DFT results

amorphous WO3 surface bearing 4.1 OH groups per square nanometer, a model of the native oxide on W metal, reaction Ru(tmm)(CO)3 → Ru(tmm)(CO)2* + CO (Ru(tmm)(CO)3 = tricarbonyl(trimethylenemethane)ruthenium) at a full inhibitor layer of 3-hexyne (bound by hexyne + H* → C6H11*; 2.7 per nm²), 1.46 nm² supercell, gas pressure 10 Pa by transition-state theory on HSE06-D3(BJ)//r²SCAN+rVV10 (remark: not checked against measurements; from a constrained structure, not a true saddle; one patch of a glass that a learned potential made; with estimated vibrations) -> Arrhenius parameter E_a for the rate constant from the adsorbed state at 250 °C 2.47 eV, lg(k/s⁻¹) for the reaction starting from the adsorbed state, 250 °C -10.8, log10 k_r (reverse reaction, k_r in s⁻¹) at 250 °C 10.3, log10 of the fraction of impinging molecules that react at 250 °C -22.8
bare ruthenium(0001), bis(cyclopentadienyl)cobalt adsorbed on a full inhibitor layer of aniline (bound by aniline → C6H6N* + ½ H2; 1.9 per nm²), less one molecule per cell,, 1.57 nm² of surface per supercell by r²SCAN+rVV10 -> d(C_ads–Ru_surf), shortest 2.26 Å, Δz of the precursor's Co from the undisturbed layer's top heavy atom, positive above it 1.8 Å, net Bader charge of the adsorbed molecule -0.19 e
α-cristobalite SiO2(101) slab terminated with chlorine at 4.9 atoms/nm², bis(cyclopentadienyl)ruthenium adsorbed, 1.63 nm² of surface per supercell by transition-state theory on HSE06-D3(BJ)//r²SCAN+rVV10 (remark: not checked against measurements) -> activation energy of non-dissociative desorption at 250 °C (Arrhenius) 0.43 eV, log10 of the molecular desorption rate constant in s⁻¹ at 150 °C 11.1, log10 of the molecular desorption rate constant in s⁻¹ at 250 °C 12.1, log10 of the molecular desorption rate constant in s⁻¹ at 350 °C 12.8
Al2O3 (amorphous, bare surface), reaction Ru(EtCp)2 → Ru(EtCp)* + EtCp* (Ru(EtCp)2 = bis(ethylcyclopentadienyl)ruthenium) at a full inhibitor layer of aniline (bound by aniline → C6H6N* + H*; 2.7 per nm²), less one molecule per cell,, 1.11 nm² of surface per supercell by r²SCAN+rVV10 (remark: not checked against measurements; an unconfirmed saddle; one patch of a glass that a learned potential made) -> E_TS − E(separated reactants) 2.94 eV, inhibitor-induced shift in transition-state energy (inhibited minus uninhibited surface, each at its best site) 2.32 eV
amorphous Si3N4 surface with 4.3 NH2 nm⁻² and 4.3 NH nm⁻², reaction [C8H17O3P]H* + HfCp(NMe2)3 → [C8H17O3P]Hf(C5H5)(NMe2)2* + HNMe2 (HfCp(NMe2)3 = (cyclopentadienyl)tris(dimethylamido)hafnium) at a full inhibitor layer of octylphosphonic acid (bound by OctPO3H2 + NH2* → PC8H18O3* + NH3; 4.3 per nm²), less one molecule per cell,, 1.16 nm² supercell, gas pressure 10 Pa by transition-state theory on rev-vdW-DF2//r²SCAN+rVV10 (remark: not checked against measurements; its edge-sharing tetrahedra may be unusually reactive; one patch of a glass that a learned potential made; the reference layer relaxed to a lower form; the slab has a lower form; with estimated vibrations) -> log10 of the net turnover frequency in s⁻¹ at 150 °C, neglecting competing reactions -22.3, log10 of the net turnover frequency in s⁻¹ at 250 °C, neglecting competing reactions -19.3, log10 of the net turnover frequency in s⁻¹ at 350 °C, neglecting competing reactions -17.2
amorphous HfO2 with 6.7 OH/nm², reaction C6H6N* + H2O → aniline + OH* at a full inhibitor layer of aniline (bound by aniline + OH* → C6H6N* + H2O; 4.2 per nm²), 1.19 nm² of surface per supercell by r²SCAN+rVV10 (remark: this method missed its lab check on layers' densities and losses; one patch of a glass that a learned potential made) -> energy of the adsorbed products relative to the separated reactants -0.67 eV, E(separated products) − E(separated reactants) -0.20 eV, energy of desorption of the volatile product 0.48 eV
Si(100)-(2×1), with one NH2 and one H on each dimer, and every NH2 on the same side of the row, HfCl4 adsorbed on a full inhibitor layer of butanethiol (bound by BuSH + NH2* → C4H9S* + NH3; 3.4 per nm²), 1.18 nm² cell, gas at 10 Pa by transition-state theory on optB88-vdW//r²SCAN+rVV10 (remark: not checked against measurements; with estimated vibrations) -> log10 of the equilibrium fractional coverage by the intact molecule at 250 °C, ignoring reactions -3.7
bare W(110), tricarbonyl(cycloheptatriene)molybdenum adsorbed on a full inhibitor layer of butanal (bound by butanal → C4H7O* + ½ H2; 4.0 per nm²), 1.48 nm² cell by r²SCAN+rVV10 -> shortest H···H distance between the molecule and an inhibitor 2.20 Å, Δz of the precursor's Mo from the undisturbed layer's top heavy atom, positive above it 2.3 Å, net Bader charge of the adsorbed molecule -0.01 e
(0001) surface of cobalt with all fcc hollow sites occupied by hydrogen atoms, MoF6 adsorbed, 0.84 nm² supercell, gas pressure 10 Pa by transition-state theory on rev-vdW-DF2//r²SCAN+rVV10 (remark: not checked against measurements; another reaction may be faster; crowded by its periodic images; the adsorbed molecule is an ion) -> log10 of the equilibrium fractional coverage by the intact molecule at 250 °C, ignoring reactions -6.3
bare copper(111), Co(CO)3(NO) adsorbed on a full inhibitor layer of butanethiol (bound by BuSH → C4H9S* + ½ H2; 6.1 per nm²), less one molecule per cell,, 1.48 nm² of surface per supercell by optB88-vdW//r²SCAN+rVV10 (remark: not checked against measurements) -> molecular ΔE_ads (negative for binding) -0.64 eV
bare molybdenum(110), reaction C11H19O2* + H2 → Hthd + H* at a full inhibitor layer of 2,2,6,6-tetramethyl-3,5-heptanedione (enol) (bound by Hthd → C11H19O2* + ½ H2; 1.3 per nm²), 1.54 nm² supercell, gas pressure 10 Pa by transition-state theory on optB88-vdW//r²SCAN+rVV10 (remark: r2SCAN+rVV10 missed its lab check on layers' densities and losses; a bond of the adsorbed molecule is much longer than in the gas; a higher saddle may lie on the way) -> log10 of the net turnover frequency in s⁻¹ at 150 °C, neglecting competing reactions -26.9, log10 of the net turnover frequency in s⁻¹ at 250 °C, neglecting competing reactions -19.9, log10 of the net turnover frequency in s⁻¹ at 350 °C, neglecting competing reactions -15.2, log10 of the net turnover frequency in s⁻¹ at 450 °C, neglecting competing reactions -11.8
bare WC(0001), ending in W, reaction Ru(tmm)(CO)3 → C7H5O3Ru* + H* (by C-H scission; Ru(tmm)(CO)3 = tricarbonyl(trimethylenemethane)ruthenium), 0.88 nm² cell by rev-vdW-DF2//r²SCAN+rVV10 (remark: r2SCAN+rVV10 missed its lab check on barriers) -> E_TS − E(separated reactants) -5.29 eV
wurtzite-type CoO(0001) surface with a bridging OH coverage of 5.7 nm⁻² (model of the native oxide of Co), reaction Mo(C6H6)2 → Mo(C6H6)* + C6H6, 1.40 nm² of surface per supercell by r²SCAN+rVV10 (remark: this method missed its lab check on barriers; a lower path may exist) -> activation barrier from the adsorbed state 0.99 eV
hydroxylated h-La2O3(0001) with 10.0 OH nm⁻², reaction O-H* + MoCl5 → O-MoCl4* + HCl at a full inhibitor layer of butanethiol (bound by BuSH + OH* → C4H9S* + H2O; 5.8 per nm²), 1.20 nm² supercell, gas pressure 10 Pa by transition-state theory on r²SCAN+rVV10 (remark: not checked against measurements; from a constrained structure, not a true saddle; the slab has a lower form; the surface has many forms, and lower ones may exist; with estimated vibrations) -> lg(k/s⁻¹) for the reaction starting from the adsorbed state, 400 °C -22.4
TiN (100), bare, reaction Ru(tmm)(CO)3 → Ru(tmm)(CO)2* + CO* (Ru(tmm)(CO)3 = tricarbonyl(trimethylenemethane)ruthenium) at a full inhibitor layer of butanoic acid (bound by nPrCOOH → C4H7O2* + ½ H2; 5.6 per nm²), 1.78 nm² supercell, gas pressure 10 Pa by transition-state theory on optB88-vdW//r²SCAN+rVV10 (remark: not checked against measurements; from a constrained structure, not a true saddle; its electronic state is in doubt; with estimated vibrations) -> Arrhenius parameter E_a for the rate constant from the adsorbed state at 250 °C 4.78 eV, lg(k/s⁻¹) for the reaction starting from the adsorbed state, 250 °C -34.8
bare platinum(111), H2O adsorbed on a full inhibitor layer of butylphosphonic acid (bound by BuPO3H2 → PC4H10O3* + ½ H2; 4.8 per nm²), 1.67 nm² of surface per supercell by r²SCAN+rVV10 -> d(H_ads–O_surf), shortest 1.74 Å, net Bader charge of the adsorbed molecule -0.02 e
copper native-oxide model Cu2O(100) (5.6 bridging OH nm⁻²) with the O-MoOCl3* formed by O-H* + MoOCl4 → O-MoOCl3* + HCl, reaction MoOCl3* + H2 → MoHCl3(OH)*, 1.43 nm² supercell, gas pressure 10 Pa by transition-state theory on rev-vdW-DF2//r²SCAN+rVV10 (remark: not checked against measurements; the precursor's own reaction is doubtful; the product can fall back, so it assumes a further step that takes 1 s; with estimated vibrations) -> log10 of the net turnover frequency in s⁻¹ at 150 °C, neglecting competing reactions -20.9, log10 of the net turnover frequency in s⁻¹ at 250 °C, neglecting competing reactions -19.2, log10 of the net turnover frequency in s⁻¹ at 350 °C, neglecting competing reactions -18.0, log10 of the net turnover frequency in s⁻¹ at 450 °C, neglecting competing reactions -17.1
Ge(100) (2×1) reconstructed surface with every dimer atom capped by one H, reaction Ge-H* + SiHCl3 → Ge-Cl* + SiH2Cl2, 1.28 nm² of surface per supercell by r²SCAN+rVV10 -> bond distance of the new Ge-Cl bond in the final state 2.19 Å
bare (001) face of TiSi2 in the C54 structure (Strukturbericht notation), reaction [C6H6N]* + MoCl5 → Cl* + [C6H6N]MoCl4 at a full inhibitor layer of aniline (bound by aniline → C6H6N* + H*; 4.5 per nm²), 1.57 nm² supercell, gas pressure 10 Pa by transition-state theory on rev-vdW-DF2//r²SCAN+rVV10 (remark: not checked against measurements; from a constrained structure, not a true saddle; the adsorbed precursor is ionized, so this holds only at about one per cell; the slab has a lower form; with estimated vibrations) -> log10 of the net turnover frequency in s⁻¹ at 250 °C, neglecting competing reactions -15.3, log10 of the net turnover frequency in s⁻¹ at 400 °C, neglecting competing reactions -12.4, log10 of the net turnover frequency in s⁻¹ at 550 °C, neglecting competing reactions -10.6
bare CoSi2(111) with the surface stacking sequence Si/Co/Si, reaction HfCl4 → HfCl3* + Cl* at a full inhibitor layer of aniline (bound by aniline → C6H6N* + H*; 3.6 per nm²), 1.10 nm² of surface per supercell by rev-vdW-DF2//r²SCAN+rVV10 (remark: not checked against measurements; the top may be a constrained point on the way into the layer) -> E_TS − E(separated reactants) 0.76 eV, inhibitor-induced shift in transition-state energy (inhibited minus uninhibited surface, each at its best site) 1.56 eV
amorphous MoO3 with 4.1 OH per nm² (a model of molybdenum's native oxide), carrying the product of Ru(chd)(CO)3 → Ru(chd)(CO)2* + CO, reaction Ru(chd)(CO)2* + H2 → RuH(chd)(CO)2* + H* (with that H on an atom that held the fragment), 1.46 nm² of surface per supercell by r²SCAN+rVV10 (remark: one patch of a glass that a learned potential made; the precursor's own reaction is doubtful) -> bond distance of the new H-O bond in the final state 0.97 Å, bond distance of the new Ru-H bond in the final state 1.61 Å
Ru(EtCp)(dmpd)-exposed amorphous Ta2O5 (4.7 OH·nm⁻²) carrying O-Ru(EtCp)* from reaction with O-H*, with Hdmpd released, reaction Ru(EtCp)* + H2 → RuH* + EtCpH, 1.27 nm² supercell, gas pressure 10 Pa by transition-state theory on rev-vdW-DF2//r²SCAN+rVV10 (remark: not checked against measurements; a bond of the adsorbed molecule is much longer than in the gas; from a constrained structure, not a true saddle; one patch of a glass that a learned potential made; the precursor's own reaction is doubtful; the slab has a lower form; with estimated vibrations) -> lg(k/s⁻¹) for the reaction starting from the adsorbed state, 250 °C 5.4
hydroxylated monoclinic ZrO2(-111) slab with 4.5 bridging OH groups per square nanometre, bearing the O-H* + MoOF4 → O-MoOF3* + HF product, H2 adsorbed, 1.33 nm² supercell, gas pressure 10 Pa by transition-state theory on HSE06-D3(BJ)//r²SCAN+rVV10 (remark: not checked against measurements; includes a rearrangement of the surface) -> log10 of the equilibrium fractional coverage by the intact molecule at 250 °C, ignoring reactions -8.7
hydroxylated rutile SnO2(110) with terminal and bridging OH at 4.7 and 4.7 per nm² respectively, reaction O-H* + HfCl4 → O-HfCl3* + HCl at a full inhibitor layer of (dimethylamino)trimethylsilane (bound by SiMe3(NMe2) + H* → SiC3H9* + C2H7N; 2.3 per nm²), 1.29 nm² supercell, gas pressure 10 Pa by transition-state theory on rev-vdW-DF2//r²SCAN+rVV10 (remark: not checked against measurements; from a constrained structure, not a true saddle; sensitive to the slab's thickness; with estimated vibrations) -> lg(k/s⁻¹) for the reaction starting from the adsorbed state, 250 °C -6.6